Calculated properties

HISS + transition-state theory with r²SCAN prefactors predicts that H interstitial in amorphous InGaZnO₄ (cooling rate 3 K/ps) (sample #1, 168 atoms) (remark: a learned potential made the glass; the activation energy is too high, to judge by measurements; corrected for the glass's own relaxation) has a log₁₀ Dq (cm² s⁻¹), q = +1, at 100 °C of -20.2, a log₁₀ Dq (cm² s⁻¹), q = +1, at 200 °C of -16.2, a log₁₀ Dq (cm² s⁻¹), q = +1, at 300 °C of -13.5 and a log₁₀ Dq (cm² s⁻¹), q = +1, at 400 °C of -11.6.
DD-PBE0 + transition-state theory with r²SCAN prefactors gives O vacancy in amorphous In–Ga–Zn–O with a cation ratio In:Ga:Zn of 1:4:1 (sample #8, 174 atoms) (remark: a learned potential made the glass; not checked against measurements) a log D (base 10, D in cm²/s) at 100 °C with EF pinned at the CBM and trapping in the 0 charge state of -34.6, a log D (base 10, D in cm²/s) at 200 °C with EF pinned at the CBM and trapping in the 0 charge state of -27.4, a log D (base 10, D in cm²/s) at 300 °C with EF pinned at the CBM and trapping in the 0 charge state of -22.6 and a log D (base 10, D in cm²/s) at 400 °C with EF pinned at the CBM and trapping in the 0 charge state of -19.2.